Calculated properties

the reaction cyclo[CH2CHCHCHCHCH]* → C6H6* + H* on Ru(10-11)
functional: harmonic transition-state theory on optB88-vdW//rev-vdW-DF2
remark: the same calculation in rev-vdW-DF2 missed its lab check on barriers; the saddle is mainly another motion than the bond's breaking
200 °C forward rate constant, log10(k/s⁻¹): 9.1
300 °C forward rate constant, log10(k/s⁻¹): 9.7
400 °C forward rate constant, log10(k/s⁻¹): 10.1
log10 kb (s⁻¹ per site, unit coverages) at 300 °C: 3.1